At the r2SCAN + spin-orbit coupling level, C₁₄H₆CuN₇ (No. 20) shows a valence spin splitting of 11 meV and a conduction spin splitting of 0.00 meV.

At the r²SCAN level, BaSrTi₂O₆ (No. 123) shows a hole mass (in the ab plane) of 1.9 m_e and a hole mass (along c) of 2.0 m_e.

At the r²SCAN level, Ra3Cu2H8 (R-3m) shows a formation energy of -0.41 eV per atom.

At the r²SCAN level, Ca₁₂Zn₆Al (No. 204) shows an absorption of a small sphere in water (400 to 700 nm) of 42 μm²/μm³ and an absorption of a small sphere in water (700 to 1350 nm) of 5.0 μm²/μm³.

According to r2SCAN+rVV10, RbZnPS4 (P21/m) has a distance to the next valence band of 0.35 eV.

At the r²SCAN level, MgNiGe (No. 139) shows a reflectance (450 nm) of 44 %, a reflectance (550 nm) of 52 %, a reflectance (633 nm) of 50 % and a reflectance (650 nm) of 51 %.

According to r²SCAN, V₆W₃Ru (No. 11) has a field gradient Vzz (Ru) of -2.17 ×10²¹ V/m², a field gradient's asymmetry (Ru) of 0.30, a quadrupole coupling size (Ru) of 24.1 MHz and a highest NQR line (Ru) of 7.11 MHz.

At the r²SCAN level, BaIr₃Ga₂ (No. 191) shows an electrons per atom (filled shells, Ba 5p) of 5.9, a band centre from the Fermi level (filled shells, Ba 5p) of -12.69 eV, an electrons per atom (filled shells, Ir 5d) of 8.2, a band centre from the Fermi level (filled shells, Ir 5d) of -2.27 eV, an electrons per atom (filled shells, Ga 4s) of 1.2 and a band centre from the Fermi level (filled shells, Ga 4s) of -7.19 eV.

According to r²SCAN, SrAg₃As₂ (No. 12) has a mean interband ε2 from 800 to 2500 nm of 9.2.

According to r2SCAN+rVV10, Fr₂Li₂P₂S₆ (No. 12) has an electron mass (along b) of 0.41 m_e, an electron mass (at 4° from the normal to the ab plane) of 0.97 m_e and an electron mass (at 4° from a) of 3.7 m_e.

According to r2SCAN+rVV10, Ca₂AsP (No. 187) has an electron mass (in the ab plane) of 1.7 m_e and an electron mass (along c) of 0.074 m_e.

According to r²SCAN, Ti2Co5GaB2 (P4/mbm) has a bulk modulus of 228 GPa.